First-principles data

We ran DFT-LDA on Bi3Fe4Ta4Sb [P-43m] (remark: doubtful: it includes the strain energy of another functional's geometry) and found that its enthalpy of mixing ΔH_mix from the F-43m end members TaFeSb and TaFeBi is 3.713 meV/atom.